Within PBEsol+DMFT, a neutral phosphorus vacancy in Mg2Fe3P (R-3m, #166) (simulation box of 24 atoms) (remark: not the ground state) is found to have a largest local d moment surviving at long times in the paramagnet of 1.825 μ_B and a largest instantaneous d-shell magnetic moment of 2.331 μ_B.